Calculated properties

[PBEsol] Zn2TaN3 in C2/m, no. 12: formation energy = -0.40 eV atom⁻¹
[vdW-DF2] Pd6ZnSi in I4/mmm, no. 139: calculated energy gap = 0.00 eV
[HSE06] Ca2Mg3Pd in R-3m, no. 166, Zn on the Mg site (Zn_{Mg}), 16.7% Zn doping: DOS within ~0.4 eV of EF = 0.460 states/eV per atom
[r2SCAN] kesterite Cu2ZnGeS4 in I-4, Co substituting for Ge, 1 in 5: total spin moment ms of the cell = 1.016 Bohr magnetons, largest on-site spin moment = 1.994 Bohr magnetons
[r2SCAN] LaS2 in Pnma, (100) surface, 8.0 Å film: electron affinity χ = 4.12 eV
[PBEsol] InAl2N2P in Cm: calculated electronic gap between occupied and empty levels = 0.081 eV
[HISS+SOC] Hf2S3Se in Pm, sheet, 2 layers: electron affinity χ = 5.00 eV
[HSE06] TaMoN(11-20) surface in R3m, no. 160, film thickness 7.4 Å (remark: doubtful: it includes the strain energy of another functional's geometry): surface energy per unit area = 2.86 J/m^2